At the SCAN level, rhombohedral Be4Hg3S6Se (R3m) shows a calculated Eg (direct) of 0.501 eV.
At the vdW-DF level, monoclinic SnTiBr6 (C2/m) (on the lattice of SnZrBr6) shows a calculated Eg (direct) of 1.103 eV.
According to HSE06, monoclinic Pd2TeSeO6 (Cm) has a calculated Eg (direct) of 2.677 eV and an orientationally averaged effective hole mass (harmonic average) of 2.182 mₑ.
According to B1WC, monoclinic InAl5As5Sb (Cm) (+1.6% uniaxial strain along [010]) has a calculated Eg (direct) of 1.764 eV.
At the M08-HX level, tetragonal In4Al2Sb3As3 (P-4m2) shows a calculated Eg (direct) of 2.744 eV and a median photon energy of the optical transitions of 6.489 eV.
According to PBEsol+SOC, monoclinic MgK2SiTeSe3 (Cm) (on the lattice of MgTl2SiTeSe3) has a calculated Eg (direct) of 2.107 eV.
According to LDA, trigonal BaPb2Te3 (P-3m1) (+1% biaxial strain in the (0001) plane, other dimensions held) has a calculated Eg (direct) of 1.169 eV.
According to B3LYP, Mg2AsP7 (P1) (-3% uniaxial strain along [001]) has a calculated Eg (direct) of 1.694 eV.
According to r2SCAN, cubic ordered Cs0.25Li0.75TaSe3 (Im-3) (remark: doubtful: the gap is so narrow that the bands may be crossed or inverted) has a calculated Eg (direct) of 0.098 eV.
According to rev-vdW-DF2, trigonal CaAt2 (P-3m1) (+1% biaxial strain in the (0001) plane) has a calculated Eg (direct) of 2.813 eV.
According to r2SCAN, monoclinic C5H8O3S2 (P21/c) has a calculated Eg (direct) of 3.307 eV.
According to HSE06+D3, rhombohedral COS (R3m) (at 8 GPa) has a calculated Eg (direct) of 5.299 eV.
According to evGW0@r2SCAN, alpha-Bi2O3 (P21/c) (+2% uniaxial strain along [100], other dimensions held) has a calculated Eg (direct) of 3.634 eV. In experiments on unstrained Bi2O3 (β, tetragonal, P-421c), the band gap is 2.58 eV.
At the PBEsol level, orthorhombic ordered Mg0.4Zn0.6Te (Imm2) shows a calculated Eg (direct) of 1.549 eV.
At the GFN1-xTB (tight binding) level, Si5Ge4Sn (Imm2) (+2.4% uniaxial strain along [001], other dimensions held) shows a calculated Eg (direct) of 0.216 eV.
According to SCAN, tetragonal ordered CaSrSi0.5Ge0.5 (P-4m2) (at 4.5 GPa) has a calculated Eg (direct) of 0.470 eV.